[r2SCAN] orthorhombic barium terbium oxide (BaTb2O4) (space group #62): rms displacement u_rms of Ba along [100] at T = 298 K = 0.078 angstrom, √⟨u_b²⟩ of Ba at 298 K = 0.078 angstrom, root-mean-square displacement of barium along the c axis at 298 K = 0.085 angstrom, rms displacement u_rms of Tb along [100] at T = 298 K = 0.069 angstrom, √⟨u_b²⟩ of Tb at 298 K = 0.062 angstrom, root-mean-square displacement of terbium along the c axis at 298 K = 0.067 angstrom
[r2SCAN] Ga3AsS3 (space group Cm) (remark: signs depend on the cell's orientation): Pockels tensor component r53 = 1.21 pm/V, Pockels tensor component r13 = -1.19 pm/V, Pockels tensor component r62 = -0.45 pm/V, Pockels tensor component r21 = -0.07 pm/V
[r2SCAN] rhombohedral silver indium disulfide (space group #166), at 300 K: third-order anharmonic force in classically sampled thermal configurations as a percent of the harmonic force = 20, four-phonon percentage of the total scattering rate of heat-carrying phonons = 21, coherence contribution to lattice thermal conductivity in percent = 2
[r2SCAN+U] YCrIrO6 (space group P-31c), at 600 K: a-axis lattice thermal conductivity of a single 100 nm grain = 3.2 W/(m·K), intragranular κ_lat along the b axis (grain size 100 nm) = 3.2 W/(m·K), c-axis κph within one 100 nm crystallite = 2.6 W/(m·K)
[r2SCAN+rVV10] monoclinic BBiS4Sn (space group #4), at 300 K: median group speed of heat-carrying modes in the direction of best heat conduction = 1.3 km s⁻¹, median relaxation time τ of the heat carriers in the direction of maximum thermal conductivity = 5.3 ps
[r2SCAN] rhombohedral GaO6SbZn2 (space group #146): n (E ⊥ c) = 2.074, refractive index for light polarized along the c axis = 2.042
[r2SCAN + SOC] CsCl-type AlIr (remark: The undoped crystal's own electrons and holes change the coefficient by 10 μV/K or more up to 10²¹ per cm³ at 300 K, up to 10²¹ at 600 K and up to 10²¹ at 900 K, and the second set's often at heavier doping and lower temperature too. Those values, of which some even have their sign reversed, hang on the overlap, and on giving electrons and holes the same relaxation time. HSE06 gives these bands no gap): σ/τ (undoped, 300 K) = 320 ×10¹⁸ per Ω m s, σ/τ (undoped, 600 K) = 320 ×10¹⁸ per Ω m s, σ/τ (undoped, 900 K) = 330 ×10¹⁸ per Ω m s
[r2SCAN] rhombohedral Mg-Al compound Mg2Al17 (space group #166): calculated band gap = 0.00 eV
[r2SCAN] trigonal lithium calcium aluminium fluoride (space group #163): ion-clamped dielectric constant = 1.99, ε0 − ε∞ = 4.18, real part of the refractive index = 1.41, n_max − n_min = 0.002, normal-incidence reflectance below the band gap = 0.029, high-frequency polarizability α∞ = 6.15 Å³ per formula unit; vs experiment: refractive index = 1.39 (trigonal, single crystal, average index)
[r2SCAN and HSE06] Gd3ZnAlS7 (space group P63): square of the largest thickness-shear coupling factor k = 4.9 %, maximum effective transverse piezoelectric coefficient e31,f = 0.50 C/m2, highest piezoelectric harvester figure of merit = 1.9 GPa
[HSE06] orthorhombic zinc beryllium sulfide (ZnBe2S3) (space group #43), Be 1s level: EB measured from E_VBM = 111.47 eV
[r2SCAN + SOC] Ti2Sn (space group P63/mmc), electrons (remark: The undoped crystal's own electrons and holes change the coefficient by 10 μV/K or more up to 10²¹ per cm³ at 300 K, up to 10²¹ at 600 K and up to 10²¹ at 900 K, and the second set's often at heavier doping and lower temperature too. Those values, of which some even have their sign reversed, hang on the overlap, and on giving electrons and holes the same relaxation time. HSE06 gives these bands no gap): Seebeck coefficient S at T = 600 K and doping concentration 1e+18 cm⁻³ = 8 uV/K, Seebeck coefficient S at T = 600 K and doping concentration 1e+19 cm⁻³ = 7 uV/K, Seebeck coefficient S at T = 600 K and doping concentration 1e+20 cm⁻³ = 2 uV/K, Seebeck coefficient S at T = 600 K and doping concentration 1e+21 cm⁻³ = -45 uV/K